{"compound": "SiFI/NiSi(111) with mixed Ni/Si termination", "method": "RPBE//rev-vdW-DF2", "remark": "the same calculation in rev-vdW-DF2 missed its lab check; the surface itself rearranges; an adsorbate has partly split", "ΔE_form (ref. HF(g), SiH₄(g), HI(g), H₂(g)) [eV]": -2.11}
{"compound": "an isolated pair of neutral Ti and Ta atoms", "system": "lowest electronic state found, relative to the separate atoms", "method": "scalar-relativistic MP2", "remark": "not checked against measurements; lacks spin-orbit coupling, which matters here; far from CCSD(T), as second order isn't enough", "V(r = 1.3 Å) [eV]": 23.53, "V(r = 1.4 Å) [eV]": 11.30, "V(r = 1.5 Å) [eV]": 4.505}
{"compound": "amorphous Si₃N₄, surface groups: 4.3 NH₂/nm² + 4.3 NH/nm²", "system": "reaction N-H* + MoO2Cl2 → N-MoO2Cl* + HCl at a full inhibitor layer of methanesulfonic acid (bound by MeSO3H + NH2* → CH3SO3* + NH3; 3.4 per nm²), less one molecule per cell,, cell footprint 1.16 nm², gas pressure set to 10 Pa", "method": "transition-state theory on r²SCAN+rVV10", "remark": "not checked against measurements; its edge-sharing tetrahedra may be unusually reactive; one patch of a glass that a learned potential made; the slab has a lower form; with estimated vibrations", "log10(r_net / s⁻¹) per site at 250 °C, competing reactions neglected": -5.7, "log10(r_net / s⁻¹) per site at 400 °C, competing reactions neglected": -4.7, "log10(r_net / s⁻¹) per site at 550 °C, competing reactions neglected": -4.0}
{"compound": "the aqueous cleavage of the Ge-O bond of GeF3-OSiH3 (a cluster model of SiGe's oxide) by F⁻", "system": "3 further explicit waters, etchant at 1 mol/L, associative path", "method": "ωB97M-V/SMD//B3LYP-D4", "remark": "this method missed its lab check", "contribution of the gas-phase electronic energy to Δ‡G at T = 25 °C [kJ/mol]": -21.1, "contribution of implicit solvation to the free energy of activation at 25 °C [kJ/mol]": 65.6, "zero-point energy contribution to the Gibbs free energy of activation at 25 °C [kJ/mol]": -2.2, "thermal enthalpy term ΔH‡_therm of the Gibbs energy of activation at 25 °C [kJ/mol]": -0.3, "activation entropy term −TΔS‡ at 25 °C [kJ/mol]": -0.7}
{"compound": "amorphous mixed oxide of indium, gallium and zinc in the atomic proportions 4:1:1", "system": "In atom (neighbours O at 2.13, 2.15, 2.17 and 2.24 Å; H at 1.77 Å; nearest metal In at 3.08 Å; 1.77 Å from the defect) at interstitial H (charge -1; as H on metal; nearest metals In at 1.8 Å, In at 2.5 Å, In at 2.9 Å, Zn at 3.3 Å and Zn at 3.5 Å)", "method": "r²SCAN ΔSCF", "remark": "not checked against measurements; a learned potential made the glass; usually not the lowest form at this charge; includes a lasting rearrangement of the glass; without the cell's charged background, about 0.2 eV higher per unit of positive charge", "EB(In 3d) − ⟨EB(In 3d, defect-free film)⟩ [eV]": -0.20}
{"compound": "the aqueous cleavage of the Si-N bond of Si(NH2)3-NHSi(NH2)3 (a cluster model of silicon nitride) by H3PO4", "system": "3 further explicit waters, etchant at 1 mol/L, associative path", "method": "ωB97M-V/SMD//B3LYP-D4", "remark": "this method missed its lab check", "Gibbs energy change ΔG for forming the prereaction complex from the separated reactants at 25 °C [kJ/mol]": -21.0, "ΔG_TS1 relative to the sum of the isolated reactants (Si–O bond making, T = 25 °C) [kJ/mol]": -2.0, "ΔG(INT1, adduct) at 25 °C relative to separated reactants [kJ/mol]": -63.3, "G(TS2) − G(separated reactants) for H transfer at 25 °C [kJ/mol]": -26.6, "Gibbs energy ΔG of the 2nd intermediate (addition complex) relative to the infinitely separated reactants at 25 °C [kJ/mol]": -52.4, "G(TS3, Si-N breaking) − ΣG(isolated reactants) at 25 °C [kJ/mol]": -43.1}
{"compound": "single gas-phase pair of neutral Ge and Re atoms", "system": "most stable electronic state found, E = 0 for the dissociated atoms", "method": "scalar-relativistic Hartree-Fock", "remark": "not checked against measurements; lacks spin-orbit coupling, which matters here", "V(r = 1 Å) [eV]": 185.0, "V(r = 1.1 Å) [eV]": 118.9, "V(r = 1.2 Å) [eV]": 77.93, "V(r = 1.3 Å) [eV]": 51.08, "V(r = 1.4 Å) [eV]": 33.63, "V(r = 1.5 Å) [eV]": 21.99}
{"compound": "the gas-phase reaction CH2CHCHCCH2 → CH2CHCHCCH + H", "method": "optB88-vdW//PBE0-D3(BJ)", "enthalpy of reaction at 298 K [kJ/mol]": 347.1}
{"compound": "reaction Rh(CH2CHCHCH2)(Cp)* + H* → Rh(CH2CHCHCH2)* + CpH* on Rh(111)", "method": "rev-vdW-DF2", "remark": "the saddle is only one stage's, and another may be higher; a lower path, on which other bonds change too, may exist; DFT didn't follow the whole path", "Rh–C distance in the transition state, breaking bond [Å]": 2.11, "dTS(C-H), forming bond [Å]": 1.35, "magnitude of the TS imaginary frequency with the slab atoms held fixed [cm-1]": 506, "net adsorbate charge at the transition state from Bader analysis [e]": 0.18, "ZPVE correction to the forward barrier height [eV]": 0.00}
{"compound": "bare anatase TiO2(101)", "system": "recoil ejection of O from the surface, kick along the outward normal to the O atom, which has 3 O-Ti bonds to the surface and lies 0.64 Å below the highest atom, 1.16 nm² cell at 0 K", "method": "DFT-r2SCAN", "mean length of its O-Ti bonds to the surface (before the kick) [Å]": 1.98, "Bader partial charge on the recoil oxygen atom before it is kicked [e]": -1.18, "pre-recoil average Bader net charge of the titanium atoms bonded to it [e]": 2.23}
{"compound": "single gas-phase pair of neutral K and Ca atoms", "system": "lowest electronic state found, head-on collision, vs. center-of-mass energy", "method": "scalar-relativistic Hartree-Fock", "remark": "not checked against measurements", "distance of closest approach r0 at E = 1000 eV [Å]": 0.4751, "distance of closest approach r0 at E = 3000 eV [Å]": 0.3084}
{"compound": "L21 Ni₂NbAl", "method": "DFT-HSE06", "remark": "not checked against measurements; the lattice has imaginary phonons at 295 K in one or more functionals", "total Fermi surface area, summed over both spins [Å⁻²]": 22.3, "⟨vF⟩ [×10⁵ m/s]": 5.27, "g(EF), electronic density of states per atom at the Fermi level [states/(eV atom)]": 0.355}